Computed values

Compound, Symmetry, Method, Remark, Calculated bandgap energy [eV], experimental value
CuAg2PSe4, No. 82, HSE06, -, 1.40, -
CsOH·3H2O, P21/c, DD-r2SCANH with spin-orbit coupling, -, 9.11, -
Mg30HgZnSe31, P4mm, HSE06, -, 2.59, -
Ir4Ni12Ge10BAs5, No. 1, r2SCAN-L, -, 0.00, -
Ga9K7S16, No. 1, HSE06, -, 3.46, -
lead(IV) sulfide, No. 205, rev-vdW-DF2, -, 0.78, -
Al2In3Be2Si2N9, No. 33, HSEsol, -, 3.89, -
GeSO4, No. 62, HSE06, -, 6.17, -
Y2Te2S, No. 166, HSE06+D3, -, 0.78, -
ferrous metasilicate, No. 14, r2SCAN+U, -, 2.69, -
Ru2Er3Ge2Si, No. 63, r2SCAN, 4f levels left out, 0.00, -
Zr2AcN3, No. 164, r2SCAN, -, 0.00, -
Sr4SiP4, No. 218, HSE06, -, 2.00, -
TaScCd2O6, No. 14, HSE06, -, 4.23, -
Ag20Bi3RuF32, I-42m, HSE06, -, 2.29, -
TlCO3, No. 148, r2SCAN+rVV10, -, 2.17, -
Ta2Y10Cs2O21, No. 11, HSE06, -, 4.36, -
KNiH9C2O10, No. 2, r2SCAN+U, -, 4.54, -
potassium tetrahydridozincate, No. 62, HSE06, -, 5.26, -
tin dioxide, No. 60, HSE06, -, 3.18, "SnO2 (tetragonal, P42/mnm): band gap = 3.6 eV"
WFe2MgSr6O14, No. 5, r2SCAN+U, -, 0.28, -
strontium selenite, No. 62, HSE06, -, 5.58, -
GaMo2Ti2C3, No. 194, r2SCAN, -, 0.00, -
Sr24Si7O40Se, No. 3, HSE06, -, 3.89, -
K2Pb(OH)6, R-3, HSE06, -, 3.81, -
ordered Na0.2Li0.8Mg0.8Zn1.2AlTe4, No. 82, HSE06, -, 2.73, -
Au2SiS3, No. 2, r2SCAN, -, 2.90, -
Si3TeO9, No. 176, HSE06, -, 5.23, -
Ti3Mg4O10, No. 1, HSE06, -, 4.99, -
Ga2CdCaBaGeO8, No. 143, HSE06, -, 3.59, -
arsenic telluride, No. 8, G0W0 with spin-orbit coupling, -, 0.56, As2Te3 (C2/m): band gap = 1.0 eV (298 K)
Ta3ZrN6, No. 11, r2SCAN, -, 0.00, -